Compound; Case; Theory; Remark; Result
amorphous InGaZnO4 (cooled at 270 K/ps); O atom (bonded to 3 In and 1 Zn at 2.07 to 2.24 Å), defect-free, quenched sample 1; HSE06 on r2SCAN geometries; "such values missed their lab check; a learned potential made the glass"; ¹⁷O quadrupole coupling constant (C_Q) 3.85 MHz
bare Ru(0001) slab; "(ethylcyclopentadienyl)(pyrrolyl)ruthenium adsorbed on a full inhibitor layer of (dimethylamino)trimethylsilane (bound by SiMe3(NMe2) → SiC5H14N* + ½ H2; 1.9 per nm²), less one molecule per cell,, 1.57 nm² periodic slab model"; transition-state theory on rev-vdW-DF2//r2SCAN+rVV10; "not checked against measurements; with estimated vibrations"; "Arrhenius activation energy of molecular desorption at 250 °C 2.03 eV; log10[k_des,mol (s⁻¹)] at 150 °C -6.1; log10[k_des,mol (s⁻¹)] at 250 °C -1.4; log10[k_des,mol (s⁻¹)] at 350 °C 1.7"
the gas-phase ion-pair formation e⁻ + SiHCl2 → SiCl2⁺ + H⁻ + e⁻; -; CCSD(T)//ωB97X-D3(BJ); not checked against measurements; thermodynamic energy threshold E_thr at 0 K 10.89 eV
atomic F adsorbed on AlN(10-10), with one F on each top Al and one H on each top N; coverage 1.08 per nm²; r2SCAN+rVV10; a bond of the surface opens; "net charge of the adsorbed species by Bader partitioning -0.90 e; adsorption-induced change in vacuum level, ΔE_vac -0.06 eV; adsorbate magnetic moment, Hirshfeld spin analysis, magnitude 0.00 μB"
aqueous [Al(NH2OH)(OH)(H2O)4]²⁺; "octahedral, singlet, ligand bound by 1 O on N, protonated at amine N; ligand, in any protonation state: hydroxylamine"; B3LYP-D4/C-PCM with no outer waters; -; largest harmonic vibrational wave number ν̃ 3857 cm-1
the Al-rich antiphase boundary on (1 1 1) with displacement vector 1/2[1 -1 1] in CsCl-type OsAl; -; PBEsol + spin-orbit coupling + Landauer transport; the same calculation in r2SCAN missed its lab check on pure metals' clean boundaries; "specific resistance (resistance × area) 1.33 fΩ m²; ⟨R⟩, average electron reflection probability 62.4 %; Landauer conductance per unit area 0.4682 ×10¹⁵ S/m²"
Ni adatom on Al-terminated D513 Ni2Al3(0001); bulk-terminated, minimum-surface-energy termination; RPBE; "the same calculation in r2SCAN missed its lab check on pure metals' adatoms; this ideal face wouldn't be stable in equilibrium"; "migration activation energy 1.36 eV; E_a of diffusion, formation energy included, stoichiometric crystal at 300 °C 1.95 eV"
bixbyite Y2O3; oxygen divacancy (v_O–v_O), charge +1, spin 1/2, about C2 symmetry, nucleus: Y with 5 O at 2.21 to 2.29 Å, 4.15 Å from the atom with the most spin, mean of 2 alike; HSE06; -; "Voronoi atomic spin population ρ 0.079 electrons; s contribution to the site's PAW-sphere spin magnetisation 0.003 electrons; site-projected net spin of p character (PAW sphere) 0.019 electrons; d-projected spin magnetization within the atom's PAW sphere 0.017 electrons; f-orbital spin population in the atom's PAW sphere 0.002 electrons"
reaction AlH(MeCp)* → Al(MeCp)* + H* on Al/Sc-terminated Al3Sc(111); -; harmonic transition-state theory on optB88-vdW//rev-vdW-DF2; the same calculation in rev-vdW-DF2 missed its lab check on barriers; "log10 of the rate constant of the forward reaction in s⁻¹ at 200 °C 11.0; log10 of the rate constant of the forward reaction in s⁻¹ at 300 °C 11.4; log10 of the rate constant of the forward reaction in s⁻¹ at 400 °C 11.7; log10(k_rev/s⁻¹) at 300 °C, per site at unit coverages 10.1"
β-Si3N4(0001) surface terminated with 6.0 OH nm⁻² and 6.0 NH nm⁻²; reaction N-H* + butanal → N-(butanal·H)*, 1.50 nm² slab cell, gas phase at 10 Pa; transition-state theory on rev-vdW-DF2//r2SCAN+rVV10; "this method missed its lab check on sticking probabilities; a lower path may exist; the slab has a lower form; with estimated vibrations"; log10 of the forward rate constant from the adsorbed state (s⁻¹) at 250 °C -11.2
surface reaction Me-amd(ads) + H2O(ads) → HMe-amd(ads) + OH(ads) on Ir(111); HMe-amd: N,N'-dimethylacetamidine, Me-amd: N,N'-dimethylacetamidinate; harmonic transition-state theory on optB88-vdW//rev-vdW-DF2; the same calculation in rev-vdW-DF2 missed its lab check on barriers; "log10 of the forward rate constant in site⁻¹ s⁻¹ at 200 °C and unit coverages 5.5; log10 of the forward rate constant in site⁻¹ s⁻¹ at 300 °C and unit coverages 6.3; log10 of the forward rate constant in site⁻¹ s⁻¹ at 400 °C and unit coverages 6.9"
ZrO2:Fe (Pca2₁, 12.5% cation-site substitution, 3.12% of O sites vacant for charge balance); stress-free boundary conditions, one quasirandom Zr28Fe4O62 simulation cell, whole-cell polarization switching that swaps polar and spacer layers; r2SCAN+rVV10; -; "V_TS per cation 33.66 Å^3; calculated band gap (at the transition state) 1.92 eV"
1T-HfS2-monolayer-supported Ni4 cluster; not reacted with the substrate; rev-vdW-DF2; the same calculation in r2SCAN+rVV10 missed its lab check; energy of the heaped or upright form less the flat-lying form 2.23 eV
amorphous Ga-Zn oxide (Ga:Zn = 2:1); "10 O atoms (those within 4 Å of the defect) at an O vacancy (charge 0; the missing O was bonded to 2 Ga and 2 Zn; nearest metals Ga at 1.4 Å, Ga at 1.6 Å, Zn at 2.1 Å, Zn at 2.6 Å and Ga at 3.4 Å)"; r²SCAN; "not checked against measurements; a learned potential made the glass"; mean O 1s binding energy shift in the initial-state approximation, relative to the same atoms without the defect -0.10 eV
amorphous ZrO2 film on amorphous Al2O3; "O atom (bonded to 3 Zr at 2.06 to 2.12 Å; 4.9 Å from the defect's centre; 4.0 Å into the amorphous ZrO2 from the interface) at an O vacancy (charge 0; 0.3 Å into the amorphous Al2O3 from the interface) in a stack"; PBEsol ΔSCF on HSE06 geometries; "atoms' shifts narrowly missed their lab check; one small model of the interface"; "O 1s CLS vs. mean BE inside defect-free a-ZrO2 -0.19 eV; O 1s initial-state shift with respect to the average binding energy in the interior of the amorphous ZrO2 without the defect -0.20 eV; O 1s final-state shift, referenced to the mean peak position in the interior of the pristine amorphous ZrO2 0.01 eV"
gaseous Y(SH)3; name: tris(sulfanyl)yttrium; ωB97M-V without VV10//ωB97X-D3(BJ); not checked against measurements; mean electronic polarisability at zero frequency 16.3 Å^3